r²SCAN predicts that Ga2AlN3 (C2/m) has a mean electron effective mass of 0.25 electron masses.
MACE-MPA-0 (machine-learned potential) predicts that GeSi2C3 (P3m1) (on the lattice of PbSi2C3) has a shear modulus (Hill average) of 108.5 GPa, a Young's modulus (Hill average) of 225.6 GPa, an elastic constant C11 of 305.5 GPa, an elastic constant C12 of 41.43 GPa, an elastic constant C13 of -13.13 GPa and an elastic constant C33 of 153.6 GPa.
GW (G0W0 from PBE) gives HfO2 (P4_2/nmc) a computed smallest direct gap of 6.254 eV. Measurements on HfO2 (phase not stated) find a smallest direct gap of 5.9 eV.
PBEsol gives BaPd2PGe (P4mm) (remark: doubtful) a mean distance from the Ge site to its 5 nearest neighbours of 2.557 Å.